First-principles data

We ran TASK on a Ge vacancy near the SiO2/Si0.75Ge0.25(110) interface (Si0.75Ge0.25 strained to Si) (depth in Si0.75Ge0.25 = 2.9 Å relative to interface 1, first-shell neighbours 1×Ge, 3×Si) (remark: one site in one model; one charge is only metastable; a nearby site is lower; a lower state of another sort isn't counted; not converged with the cell's size; the same calculation in HSE06 missed its lab check) and found that its energy of the +1/0 transition level relative to the valence-band edge of Si0.75Ge0.25 is -0.40 eV.